## Sc₂Ir₆B (scandium iridium boride) (Fm-3m), (111) facet, 4.6 Å film
LDA results
remark: doubtful: it includes the strain energy of another functional's geometry
surface energy per unit area: 2.9 J m⁻²

## (110) intermetallic V₃PdCu surface (I4mm), 4.2 Å film
r²SCAN results
surface energy per unit area: 2.2 J m⁻²

## (10-10) intermetallic CaCu₂Al surface (P6₃/mmc), 7.3 Å film
r²SCAN results
surface energy per unit area: 1.5 J m⁻²

## Ti₂Rh₆B (titanium rhodium boride) (Fm-3m), (111) facet, 13.5 Å film
r²SCAN results
surface energy per unit area: 2.5 J m⁻²

## (110) intermetallic RuCoCuAl surface (F-43m), 8.2 Å film
r²SCAN results
remark: doubtful: it includes the strain energy of another functional's geometry
surface energy per unit area: 1.8 J m⁻²

## (010) intermetallic Hf₂NbAl surface (Cmcm), 4.9 Å film
PBEsol results
surface energy per unit area: 2.2 J m⁻²

## (10-11) intermetallic Co₂PtNi₂ surface (R-3m), 6.7 Å film
PBEsol results
surface energy per unit area: 2.4 J m⁻²

## (0001) intermetallic Co₃Ga₄ surface (R-3m), 6.4 Å film
PET-OMat-S (machine-learned potential) results
surface energy per unit area: 1.3 J m⁻²

## Zr2Nb2C3 (C2/m), (001) surface, 10.7 Å film
LDA results
remark: doubtful: it includes the strain energy of another functional's geometry
surface energy per unit area: 2.7 J m⁻²

## (10-10) D019 Ni₃In surface, 9.1 Å film
PET-OMat-S (machine-learned potential) results
surface energy per unit area: 1.3 J m⁻²

## (11-20) intermetallic PdNiIn₂Bi surface (P3m1), 8.9 Å film
HSE03 results
remark: doubtful: it includes the strain energy of another functional's geometry
surface energy per unit area: 0.7 J m⁻²

## BaTiSe₃ (barium titanium selenide) (P3m1), (11-20) facet, 9.0 Å film
PBEsol results
surface energy per unit area: 0.1 J m⁻²

## (001) intermetallic TaRu₂ surface (I4₁/amd), 18.0 Å film
WC results
remark: doubtful: it includes the strain energy of another functional's geometry
surface energy per unit area: 3.1 J m⁻²

## CoNi2Ga3 (P4/mmm), (101) surface, 10.7 Å film
PBEsol results
surface energy per unit area: 1.9 J m⁻²

## (101) intermetallic Ir₂PdGa₃ surface (P4/mmm), 11.2 Å film
MACE-MPA-0 (machine-learned potential) results
surface energy per unit area: 1.5 J m⁻²

## (10-10) intermetallic Y₃PtZn₂ surface (P-3m1), 8.5 Å film
LDA results
remark: doubtful: it includes the strain energy of another functional's geometry
surface energy per unit area: 1.3 J m⁻²